PBEsol gives trigonal Al$_2$Ni (#164) a density of states within about 0.2 eV of the Fermi energy of 0.416 states/eV per atom, a shear modulus (VRH average) of 53.38 GPa, an isotropic Young's modulus in the Voigt–Reuss–Hill (VRH) scheme of 139.7 GPa, a C$_{11}$ of 173.0 GPa, a C$_{12}$ of 106.1 GPa and a C$_{13}$ of 60.88 GPa.